Compound & System & Theory & Remark & Vertical level above valence band of bixbyite In2O3 (charge -2 to -1) [eV] & Lattice relaxation energy following the vertical -2 → -1 transition [eV] & 1D configuration coordinate offset ΔQ, charge states -1/-2 [amu^½ Å] \\
\hline
O interstitial near the amorphous Al₂O₃/bixbyite In₂O₃(001) interface & 2.7 Å into the amorphous Al₂O₃ layer from interface #2, charge-+2 geometry bonded to 1 Al + 1 In + 1 O, charge--2 geometry bonded to 2 Al + 2 In & HSE & one site in one model; a metastable level; includes a wider rearrangement of the stack; the defect moves or rebonds away from this site; not converged with the cell's size; its depth differs with its charge; this method missed its lab check; includes rebonding & 0.81 & 1.77 & 24.6 \\